tetragonal WRh3 [I4/mmm] by HSEsol → lowest optical phonon at the zone centre (negative if imaginary) 97.02 cm⁻¹
tetragonal IrCo2Pt2 [P4/n], constrained to the IrCo2Ni2 lattice by r2SCAN meta-GGA → density of states within about 0.4 eV of the Fermi level 0.926 states/eV per atom, spin polarisation near the Fermi level -19.76 %, largest spin moment on one atom 1.824 μB
monoclinic SnSiO4 [Cc] by PBE0@PBE → calculated band gap 5.64 eV
tetragonal MnCo2Ga3 [P4/mmm] by DFT (PBEsol) → elastic constant C13 153.6 GPa, elastic constant C33 190.6 GPa, elastic constant C44 120.1 GPa, largest spin moment on one atom 2.348 μB, Poisson's ratio (Hill average) 0.305, longitudinal speed of sound in a polycrystal 5.616 km/s
rhombohedral CrMnF6 [R-3] by r2SCAN meta-GGA → net moment 0.12 μB per atom
rhombohedral La2SnBr2 [R-3m] by PET-OMAD-S+D3(BJ) (machine-learned potential) → energy of formation -1.45 eV per atom
orthorhombic Ag2GeSTe2 [Cmc21], -0.8% [100] uniaxial strain by r2SCAN meta-GGA → volume 27.8 Å³ per atom
tetragonal Ti2MnIr2PdAl2 [P-4m2] by HSE06 hybrid DFT (remark: doubtful: it includes the strain energy of another functional's geometry) → energy of formation -0.85 eV per atom
orthorhombic BaCa3O4 [Cmmm], P = 1.5 GPa by HSE06+BSE → refractive index at 589 nm with excitons 2.017
triclinic W2Mo2Ni [P1], under biaxial strain of -1.5% in the (001) plane by PET-OMat-S (machine-learned potential) → volume 15.0 Å³ per atom
orthorhombic Ta3W2Mo3 [Pmmm], (001) in-plane biaxial strain of +2%, no out-of-plane cell relaxation by rev-vdW-DF2 → density of states within about 0.2 eV of the Fermi level 0.534 states/eV per atom, energy relative to the unstrained cell 23.45 meV/atom, mean in-plane stress, positive in tension 11.13 GPa
rhombohedral HgZnSSe [R3m], under biaxial strain of -1.5% in the (0001) plane by PET-MAD-S 1.6+D3(BJ) (machine-learned potential) → lowest optical phonon at the zone centre (negative if imaginary) 26.99 cm⁻¹
orthorhombic LaNiGaSi [Cmcm] by DFT (PBEsol) → density 6.681 g/cm³, mean distance to the nearest neighbour 2.556 Å, lattice constant a 4.152 Å, lattice constant b 16.94 Å, lattice constant c 4.176 Å, mean distance from the Ni site to its 5 nearest neighbours 2.366 Å
tetragonal Ti4FeAu [P4/mmm] by OFR2 (remark: doubtful: it includes the strain energy of another functional's geometry) → energy of formation -0.31 eV per atom
tetragonal HfTiAg10 [I4/mmm], -1% [001] uniaxial strain by r2SCAN meta-GGA → volume 17.5 Å³ per atom
tetragonal RbMnSb [P4/nmm] by rMS-RPBEl (remark: not the ground state) → net moment 1.63 μB per atom